ordered AgCd$_{0.5}$Zn$_{1.5}$GaS$_{4}$ (space group No. 1), at 4 GPa | SevenNet-l3i5+D3(BJ) (machine-learned potential) | average volume per atom: 20.0 A^3/atom
SrCuTe$_{2}$ (space group No. 63) | vdW-DF-cx (remark: doubtful: it includes the strain energy of another functional's geometry) | heat of formation: -0.72 eV/atom
ordered Ta$_{0.5}$Nb$_{0.5}$NiSi (space group No. 31), at 4 GPa | HSE06 | calculated bandgap: 0.00 eV
LaPtPdIn$_{2}$ (space group No. 129), +0.75% [110]/[001] shear strain | OFR2 (remark: doubtful) | density of electronic states g(E) within roughly 0.2 eV on either side of the Fermi level: 0.679 states/eV per atom